{"compound": "interstitial oxygen in the asymmetric (2 -3 5)/(-1 0 -1) boundary with 104° misorientation in MnP-structured NiSi", "system": "site ranked 3 of 156 from the most stable by a learned potential, 0.79 solute atoms per nm²", "method": "PBEsol", "remark": "not checked against measurements; the solute changed the boundary's structure; may depend on the cell's size", "segregation energy (segregated site minus most favorable site in bulk NiSi) [eV]": -1.90}